[RPBE on rescaled r²SCAN geometries] MoP (P-6m2), free-standing 0.48 nm thick (0001) film, 3 atomic layers, both faces Mo-terminated (remark: this method missed its lab check on elements' work functions): work function = 4.19 eV
[r²SCAN+rVV10] bare W(110), reaction HfCp2Me2 → Hf(C5H5)2Me* + Me* (HfCp2Me2 = bis(cyclopentadienyl)dimethylhafnium) at a full inhibitor layer of pyridine (bound by pyridine → C5H4N* + ½ H2; 4.7 per nm²), 1.48 nm² cell (remark: not checked against measurements; the reference layer relaxed to a lower form): reaction energy to the adsorbed products, relative to the separated reactants = 0.70 eV
[harmonic transition-state theory on r²SCAN+rVV10//rev-vdW-DF2] dissociation of adsorbed CNH into adsorbed CN and H on Co(0001) (remark: the same calculation in rev-vdW-DF2 missed its lab check on barriers): log10(k1/s⁻¹), forward step, T = 200 °C = 8.2, log10(k1/s⁻¹), forward step, T = 300 °C = 9.0, log10(k1/s⁻¹), forward step, T = 400 °C = 9.5, log10 kb (s⁻¹ per site, unit coverages) at 300 °C = 3.0
[PBEsol ΔSCF on HSE06 geometries] amorphous HfO2 on amorphous InGaZnO4, O atom (bonded to 1 H at 0.97 Å and 2 In at 2.11 to 2.14 Å; bonded to the added H; 5.0 Å into the amorphous InGaZnO4 from the interface) at interstitial H (charge +1; 5.8 Å into the amorphous InGaZnO4 from the interface) in a stack (remark: atoms' shifts narrowly missed their lab check; one small model of the interface; includes a wider rearrangement of the stack): O 1s chemical shift from the average binding energy in the bulk-like region of the amorphous InGaZnO₄ in the absence of the defect = 0.97 eV, O 1s ΔBE (initial-state part, ref. mean BE inside a-InGaZnO₄ without the defect) = 0.30 eV, final-state contribution to the O 1s core-level shift relative to the mean line inside defect-free amorphous InGaZnO₄ = 0.67 eV
[rev-vdW-DF2] 5-layer stack of WS2 in AbA BcB CbC BaB AcA stacking, sites labeled bottom to top, uppercase for anions and lowercase for cations (remark: not checked against measurements): Δz between the facing atomic planes of layers 1 and 2 (bottom layer = 1) = 3.051 Å, Δz between the facing atomic planes of layers 2 and 3 (bottom layer = 1) = 3.055 Å, Δz between the facing atomic planes of layers 3 and 4 (bottom layer = 1) = 3.050 Å, Δz between the facing atomic planes of layers 4 and 5 (bottom layer = 1) = 3.051 Å
[HSE06+D3(BJ)//r²SCAN+rVV10] a 4-atom Ir cluster on Si(111), with one CH3 on each top Si atom, lowest form found, unreacted with the surface (remark: the same calculation in r2SCAN+rVV10 missed its lab check; rests on an intact structure that is metastable against reacting with the surface): binding energy relative to separate adsorbed clusters of 2 and 2 atoms (positive if bound) = 4.03 eV
[HSE06] (001) germanium with a nitrided GeO₂ dielectric, Ge atom (bonded to 4 O at 1.73 to 1.78 Å; 4.9 Å into the amorphous GeO2 from the interface) in a stack (remark: one small model of the interface): ground-state IAO charge of Ge = 1.67 e
[r²SCAN+rVV10//rev-vdW-DF2] Cp adsorbed on Si-terminated Mo3Si(110) (remark: the same calculation in rev-vdW-DF2 missed its lab check): formation energy w.r.t. CH₄(g) + H₂(g) = 5.91 eV
[PBEsol] hydroxylated α-Al₂O₃(0001) surface with 15.3 bridging OH groups per nm², band of the bend of CH bonded to two C and Hf (the 5th highest in wavenumber of 8 such; 2 modes per cell) at the reacting site after the step O-H* + Hf(MeCp)2Me(OMe) → O-Hf(MeCp)2(OMe)* + CH4, slab model with a cell area of 1.4 nm² (remark: such values missed their lab check in r2SCAN+rVV10; the product may have lower forms): ω_harm (intensity-weighted mean) = 922 1/cm
[transition-state theory on r²SCAN+rVV10] bare (001) face of TiSi₂ in the C54 structure (Strukturbericht notation), reaction MoCl5 → MoCl4* + Cl* at a full inhibitor layer of butanal (bound by butanal → C4H7O* + H*; 3.8 per nm²), less one molecule per cell,, A = 1.57 nm², P = 10 Pa (remark: not checked against measurements; an unconfirmed saddle; other bonds change too; the inhibitors move aside, over an unknown barrier; the slab has a lower form; with estimated vibrations): log10 of the reverse rate constant in s⁻¹ at 400 °C = 6.2, log10 of the reactive uptake coefficient at 400 °C = 0.0
[ωB97M-V/SMD//B3LYP-D4] the third transition state in the aqueous cleavage of the Ge-N bond of Ge(OH)3-NHGe(OH)3 (a cluster model of the oxidised surface of a nitride of Ge) by H2O2 (keeping its O-O bond), 3 further explicit waters, etchant at 1 mol/L, associative path; at this point: Ge-N breaks: WBI of the Ge–N bond to the leaving group = 0.10, partial charge on the central Ge from IAO population analysis = 1.75 e, net atomic charge of the leaving N from IAO population analysis = -0.95 e
[harmonic transition-state theory on rev-vdW-DF2] the reaction CCCHCHCC* → CCHCHCC* + C* on Al/Ni-terminated NiAl(110) (remark: this method missed its lab check on barriers): log10(k1/s⁻¹), forward step, T = 200 °C = -6.6, log10(k1/s⁻¹), forward step, T = 300 °C = -3.2, log10(k1/s⁻¹), forward step, T = 400 °C = -0.9, log10 kb (s⁻¹ per site, unit coverages) at 300 °C = 1.8
[LAK on r²SCAN geometries] InGaZnO₄ (amorphous), O atom (bonded to 2 Ga and 1 Zn; 2.67 Å from the defect) at an O vacancy (charge +2; the missing O was bonded to 1 Ga and 2 Zn; nearest metals Zn at 2.3 Å, Zn at 3.0 Å, Ga at 3.4 Å, Zn at 3.5 Å and Ga at 3.6 Å) (remark: such values missed their lab check; a learned potential made the glass; includes a lasting rearrangement of the glass): ¹⁷O quadrupolar coupling constant C_Q = 4.78 MHz
[r²SCAN+rVV10] perovskite polymorph of RbTaO₃, stress-free, space group Amm2 (remark: not checked against measurements; one mode may be slightly unstable): fractional contribution of oxygen to the valence band edge = 0.99, proportion of the conduction band edge derived from tantalum states = 0.92, proportion of the conduction band edge derived from oxygen states = 0.05
[r²SCAN+rVV10] amorphous phase of GeS₂, reaction Ge-S + H2O → Ge-OH + H-S of one molecule with one Ge-S bond, for one representative 2.23 Å Ge–S bond, attacked Ge coordinated by 4 S, leaving S by 2 Ge, Ge–S–Ge angle 109° (remark: barely checked against measurements; a learned potential made the glass; probably about 0.2 eV too low, to judge by coupled cluster on molecules): ΔE‡ (relative to the separated gas molecule and glass) = 0.75 eV
[transition-state theory on rev-vdW-DF2//r²SCAN+rVV10] clean (100)-oriented TiN surface, reaction CoCp(CO)2 → Co(CO)2* + C5H5* (CoCp(CO)2 = dicarbonyl(cyclopentadienyl)cobalt), A = 1.16 nm², P = 10 Pa (remark: this method missed its lab check on sticking probabilities; a higher saddle may lie on the way; a lower path may exist; the saddle may be that of another motion): log10 of the reverse rate constant in s⁻¹ at 250 °C = 11.8